PbZrO2Se (P4/mmm), at 2.5 GPa
functional: GLLB-SC
directional harmonic mean hole mass ⟨1/mh*⟩⁻¹: 0.189 m₀

hafnium ditelluride (P-3m1)
functional: PBE+D3(BJ)
DOS near EF (about ±0.2 eV): 0.295 states/eV per atom
Fermi-surface average of vF: 5.143 10⁵ m/s